r2SCAN gives SrYRh6B4 (Pmmm, No. 47) a heat of formation of -0.68 eV per atom.
r2SCAN predicts that Mg4NiBi (Immm, No. 71) has a heat of formation of -0.14 eV per atom.
r2SCAN predicts that SrCo3P2 (C2/m) has a heat of formation of -0.60 eV per atom.
r2SCAN predicts that Na2YCuF8 (P-1, No. 2) has a heat of formation of -3.00 eV per atom.